Calculated properties

Q: What does DFT (PBEsol) give for rhombohedral BaLa2Fe in R3m?
A: The density of states within about 0.4 eV of the Fermi level is 1.194 states/eV per atom.

Q: What does DFT (PBEsol) give for cubic LiRuNiGa in F-43m?
A: The density of states within about 0.4 eV of the Fermi level is 0.963 states/eV per atom.